Calculated properties

compound & space group & method & result \\
\hline
Nb4Ru intermetallic & C2/m & DFT-r2SCAN & average QTAIM atomic volume of Nb 16.3 Å³; average QTAIM atomic volume of Ru 19.8 Å³ \\
cesium potassium uranium fluoride Cs2KUF8 & I-4m2 & r2SCAN+U & energy above hull (E_hull) 23 meV/atom; mass density 4.67 g/cm^3 \\